trigonal AgCoCrF6 (P-31c, no. 163) | r2SCAN+U | energy above hull 29 meV/atom | density 4.46 g/cm³
tetragonal La5Al4Br4 (I4/mcm, no. 140) | r2SCAN+rVV10 | electrons per atom (filled shells, La 5d) 2.1 | band centre from the Fermi level (filled shells, La 5d) -2.38 eV | electrons per atom (filled shells, La 4f) 0.1 | band centre from the Fermi level (filled shells, La 4f) -2.09 eV | electrons per atom (filled shells, Al 3p) 2.1 | band centre from the Fermi level (filled shells, Al 3p) -2.23 eV
Cu2AgGa (Pmmn) | r2SCAN meta-GGA | electrons per atom (filled shells, Ga 4p) 2.8 | band centre from the Fermi level (filled shells, Ga 4p) -3.68 eV
hexagonal Ni7Ga (P-6m2, no. 187) | r2SCAN meta-GGA | field gradient Vzz (Ga) 0.43 ×10²¹ V/m² | field gradient's asymmetry (Ga) 0.00 | quadrupole coupling size (Ga) 1.76 MHz | highest NQR line (Ga) 0.881 MHz
monoclinic Sr2NbVO6 (C2/m, no. 12) | r2SCAN+U | mean electron mass 0.88 m_e
monoclinic Fe5Al2SiB2 (Pm, no. 6) | r2SCAN meta-GGA | energy of formation -0.20 eV/atom
trigonal HfRh3Zn2 (P-3m1, no. 164) | r2SCAN meta-GGA | reflectance (450 nm) 49 % | reflectance (550 nm) 50 % | reflectance (633 nm) 53 % | reflectance (650 nm) 53 %
orthorhombic Ca2GeN (Cmcm, no. 63) | r2SCAN meta-GGA | quadrupole coupling size (N) 0.474 MHz | highest NQR line (N) 0.419 MHz
tetragonal AgMn2InTe4 (I-42m, no. 121) | r2SCAN+rVV10 | sizes of spin moments (with spin-orbit coupling, Mn) 4.32 μB
tetragonal Y2MgMnC (P4/mmm, no. 123) | r2SCAN meta-GGA | elastic constant (C11) 178 GPa | elastic constant (C12) 16.8 GPa | elastic constant (C13) 33.3 GPa | elastic constant (C33) 159 GPa | elastic constant (C44) 61.8 GPa | elastic constant (C66) 33.6 GPa
tetragonal Pb9TiO11 (P4, no. 75) | r2SCAN+rVV10 | electron density of states mass 0.77 m_e | effective density of conduction states at 300 K 1.7e+19 per cm³ | distance to the next conduction band 0.00 eV | hole mass 2.2 m_e | hole density of states mass 3.1 m_e | effective density of valence states at 300 K 1.4e+20 per cm³
Cs2TlFeO4 (I-4) | r2SCAN+U | energy above hull 35 meV/atom | density 6.03 g/cm³ | formation energy with spin-orbit coupling -1.422 eV/atom